Computed values

r2SCAN ΔSCF on r2SCAN+rVV10 geometries run on surface of dried amorphous SiO2, with exposed Si atoms under strain and 1.4 free OH per square nanometre, surface O atom (bonded to Si, and to W of the adsorbate; 0.8 Å below the adsorbate-free surface's top heavy atom) beside reacted WF6 (split into F5W (on O) and F (on Si)), areal coverage of 0.69 per square nanometer (remark: its lab check passed, but had no case like this; one small patch, and a learned potential made the glass; the surface is metastable, as it has a lower form; other products may be lower) finished: core-level O 1s binding energy (from the vacuum level of the adsorbate-free surface, calibrated to one measured line) = 538.56 eV, core-level O 1s binding-energy shift (relative to the substrate's own line) = 0.39 eV, initial-state part of the O 1s shift (relative to the substrate's own line) = 1.18 eV, final-state (screening) part of the O 1s shift (relative to the substrate's own line) = -0.79 eV